{"formula": "the gas-phase dissociative electron attachment e⁻ + SiEtCl2 → SiEtCl + Cl⁻", "xc": "CCSD(T)//ωB97X-D3(BJ)", "remark": "not checked against measurements", "thermochemical threshold energy at 0 K [eV]": -0.20}
{"formula": "gas-phase dissociative ionization e⁻ + Et2S2 → CH3CH2SSCH2 + CH3⁺ + 2 e⁻", "case": "parent molecule: diethyl disulfide", "xc": "r2SCAN-D4//ωB97X-D3(BJ)", "remark": "not checked against measurements", "thermochemical threshold energy at 0 K [eV]": 13.35}
{"formula": "process PtF6(g) + e⁻ → PtF5(g) + F⁺(g) + 2e⁻", "xc": "r2SCAN-D4//ωB97X-D3(BJ)", "remark": "not checked against measurements", "thermochemical threshold energy at 0 K [eV]": 20.34}
{"formula": "process WCl5(OH)(g) + e⁻ → WCl4(OH)(g) + Cl⁺(g) + 2e⁻", "xc": "B2GP-PLYP-D3(BJ)//ωB97X-D3(BJ)", "remark": "not checked against measurements", "thermochemical threshold energy at 0 K [eV]": 15.18}
{"formula": "loss of O⁻ from MoOCl4 on gas-phase electron attachment to leave neutral MoCl4", "xc": "B2GP-PLYP-D3(BJ)//ωB97X-D3(BJ)", "remark": "not checked against measurements", "thermochemical threshold energy at 0 K [eV]": 3.69}
{"formula": "gas-phase dissociative ionization e⁻ + PMe2(OtBu) → PMe2 + OtBu⁺ (rearranged) + 2 e⁻", "xc": "PBE0-D3(BJ)//ωB97X-D3(BJ)", "remark": "not checked against measurements", "thermochemical threshold energy at 0 K [eV]": 9.37}
{"formula": "the gas-phase dissociative ionization e⁻ + AsBr3 → AsBr2 + Br⁺ + 2 e⁻", "xc": "r2SCAN-D4//ωB97X-D3(BJ)", "remark": "not checked against measurements", "thermochemical threshold energy at 0 K [eV]": 14.40}
{"formula": "gas-phase EI fragmentation of (AlH3)2 giving [AlH3]⁺ + AlH3 + 2e⁻", "xc": "ωB97M-V//ωB97X-D3(BJ)", "remark": "not checked against measurements", "thermochemical threshold energy at 0 K [eV]": 11.76}
{"formula": "the gas-phase dissociative electron attachment e⁻ + CClBrI → CClI + Br⁻", "xc": "CCSD(T)//ωB97X-D3(BJ)", "remark": "not checked against measurements", "thermochemical threshold energy at 0 K [eV]": -1.00}
{"formula": "the gas-phase dissociative ionization e⁻ + Ti(OtBu)3 → Ti(OtBu)2⁺ + OtBu + 2 e⁻", "xc": "B2GP-PLYP-D3(BJ)//ωB97X-D3(BJ)", "remark": "not checked against measurements", "thermochemical threshold energy at 0 K [eV]": 10.88}
{"formula": "reaction MoCl3Br2(g) + e⁻ → MoCl2Br2⁻(g) + Cl(g)", "xc": "PBE0-D3(BJ)//ωB97X-D3(BJ)", "remark": "not checked against measurements", "thermochemical threshold energy at 0 K [eV]": -0.91}
{"formula": "gas-phase ion-pair formation e⁻ + SeMe(SH) → SeMe⁺ + SH⁻ + e⁻", "xc": "CCSD(T)//ωB97X-D3(BJ)", "remark": "not checked against measurements", "thermochemical threshold energy at 0 K [eV]": 8.98}
{"formula": "process RhH2Cl(g) + e⁻ → RhH2(g) + Cl⁺(g) + 2e⁻", "xc": "r2SCAN-D4//ωB97X-D3(BJ)", "remark": "not checked against measurements; a species has a lower, rearranged form", "thermochemical threshold energy at 0 K [eV]": 16.31}
{"formula": "loss of H⁻ from SiHClBr on gas-phase electron attachment to leave neutral SiClBr", "xc": "B2GP-PLYP-D3(BJ)//ωB97X-D3(BJ)", "remark": "not checked against measurements", "thermochemical threshold energy at 0 K [eV]": 1.49}
{"formula": "loss of F⁻ from IrF2(NH2) on gas-phase electron attachment to leave neutral IrF(NH2)", "xc": "CCSD(T)//ωB97X-D3(BJ)", "remark": "not checked against measurements; a ground state's spin is unsure", "thermochemical threshold energy at 0 K [eV]": 0.40}
{"formula": "gas-phase dissociative electron attachment e⁻ + SeMeBr → SeMe + Br⁻", "xc": "ωB97M-V//ωB97X-D3(BJ)", "remark": "not checked against measurements", "thermochemical threshold energy at 0 K [eV]": -1.15}